Calculated properties

Formula; Case; Method; Remark; Average ICOHP of the F-Zr bonds for added F coordinated to 2 Zr [eV]; Mean F-Zr bond order (ICOBI) for added F bonded to 2 Zr
rearranged, initially bare m-ZrO2(001) slab with O replaced at an areal density of 11.2 nm⁻² by 2 F per O; surface area of 1.07 nm² per cell; r2SCAN+rVV10; "a rebuilt layer, which a real surface needn't reach; from a provisional projection"; -3.73; 0.40